According to rev-vdW-DF2//r²SCAN+rVV10, the reaction RuO4 → RuO3* + O* at a full inhibitor layer of bis(dimethylamino)dimethylsilane (bound by SiMe2(NMe2)2 → SiC4H12N* + C2H6N*; 1.1 per nm²), less one molecule per cell, on TiN (100), bare (slab cell with a surface area of 1.78 nm²) (remark: not checked against measurements; its electronic state is in doubt; other bonds change too) has an adsorbed-product state energy with respect to the isolated reactants of -7.62 eV. At the harmonic transition-state theory on optB88-vdW//rev-vdW-DF2 level, the reaction Ta((CH3)3CNH)(NH3)* → Ta((CH3)3CNH2)(NH2)* on N-terminated ε-TaN(10-11) (remark: the same calculation in rev-vdW-DF2 missed its lab check on barriers) shows a log10 of the forward rate coefficient in s⁻¹ at 200 °C of 2.2, a log10 of the forward rate coefficient in s⁻¹ at 300 °C of 4.1, a log10 of the forward rate coefficient in s⁻¹ at 400 °C of 5.3 and a log10(k$_{rev}$/s⁻¹) at 300 °C of 4.1.